{"formula": "clean Si(111)-2×2 adatom surface", "case": "reaction SnH4(g) → SnH3* + H* (dissociative adsorption; SnH3 goes to the Si adatom and H to the Si rest atom) at an adatom and the nearest rest atom (bare Si and bare Si), in-plane supercell area 1.54 nm²", "xc": "rev-vdW-DF2//r2SCAN+rVV10", "remark": "not checked against measurements; other bonds change too; the product isn't quite the equation's", "reaction energy (from the separated reactants to the product) [eV]": -1.15}
{"formula": "HCl adsorbed on α-cristobalite SiO2(101) with 4.9 F per nm²", "case": "undissociated, 0.61 molecules/nm²", "xc": "r2SCAN+rVV10", "shortest nonbonded distance from adsorbate H to surface F [Å]": 2.33, "largest change in Cl-H bond length on adsorption [Å]": 0.005}
{"formula": "clean ruthenium (0001) surface", "case": "reaction Hf(NMe2)4 → C8H23HfN4* + H* (by C-H scission; Hf(NMe2)4 = tetrakis(dimethylamido)hafnium) at a full inhibitor layer of thiophene (bound by thiophene → C4H4S*; 2.5 per nm²), less one molecule per cell,, in-plane cell area 1.57 nm²", "xc": "r2SCAN+rVV10", "remark": "not checked against measurements", "transition-state energy (relative to the separated reactants) [eV]": -1.24, "activation barrier (from the adsorbed state) [eV]": 0.43, "shift of the transition-state energy by the inhibitor (inhibited less uninhibited surface, each at its best site) [eV]": 2.34, "reaction energy (from the separated reactants to the adsorbed products) [eV]": -2.09}
{"formula": "amorphous InGaZnO4 (a-InGaZnO4)", "case": "Zn atom (bonded to 5 O; to 4 O without the defect; 3.46 Å from the defect) at interstitial H (charge -1; as H on metal; nearest metals Zn at 1.7 Å, In at 1.9 Å, Zn at 2.7 Å, In at 2.9 Å and Ga at 3.3 Å)", "xc": "r2SCAN", "remark": "not checked against measurements; a learned potential made the glass; usually not the lowest form at this charge; includes a lasting rearrangement of the glass; without the cell's charged background, about 0.2 eV higher per unit of positive charge; with the core hole its sign may differ", "initial-state Zn 1s binding-energy shift (relative to its element's mean in the defect-free film) [eV]": 0.12, "initial-state Zn 1s binding-energy shift (relative to the same atom without the defect) [eV]": -0.15}